Calculated properties

MACE-MPA-0 (machine-learned potential) gives Mo_Fe (8-fold site) in Ti3VFe4 in P4/mmm, tetragonal (site fraction 1/16) a substitutional energy of 1.0 eV.
BEEF-vdW predicts that La_Ca in Ca2RhAl3 in R-3m, rhombohedral (site fraction 1/8) (remark: doubtful: it includes the strain energy of another functional's geometry) has a substitutional energy of -0.3 eV.
DFT-PBEsol gives Lu_Sc in ScO2 in C2/m, monoclinic (site fraction 1/8) a substitutional energy of 0.1 eV.
DFT-r2SCAN gives In_Pt in L11 PtCu (site fraction 1/16) a substitutional energy of 0.0 eV.
DFT-HSE06 predicts that C_N in Ga4NP2As in Cm, monoclinic (site fraction 1/4) (remark: doubtful: it includes the strain energy of another functional's geometry) has a substitutional energy of 1.9 eV.
GAM predicts that Ag substituting for Hg (site 1 of 3) in Cd5Hg3Se4Te4 in Pm (1 in 6) (remark: doubtful: it includes the strain energy of another functional's geometry) has a substitutional energy of 0.5 eV.
DFT-HSE06 gives vanadium incorporated on the niobium sublattice in NbAs2 in C2/m, monoclinic (site fraction 1/16) (remark: doubtful: it includes the strain energy of another functional's geometry) a substitutional energy of 0.8 eV.
DFT-PBEsol predicts that In_Zn in Ni6Zn2N in P4/mmm, tetragonal (site fraction 1/8) has a substitutional energy of 0.3 eV.
SOGGA predicts that Ca substituting for Ta in AlB2-type TaB2 in P6/mmm (1 in 24) (remark: doubtful: it includes the strain energy of another functional's geometry) has a substitutional energy of 0.6 eV.
PET-OMAD-S (machine-learned potential) predicts that Hf_Nb (8-fold site) in TaNb6Ru7 in P-1, triclinic (site fraction 1/12) has a substitutional energy of -0.9 eV.
DFT-PBEsol gives Ta substituting for Nb (site 3 of 3) in Nb5Ru6Pt in C2/m (1 in 10) a substitutional energy of -0.3 eV.
OFR2 predicts that Te_Se (site 2 of 2) in Hg4S3Se in P3m1, trigonal (site fraction 1/6) (remark: doubtful: it includes the strain energy of another functional's geometry) has a substitutional energy of 0.3 eV.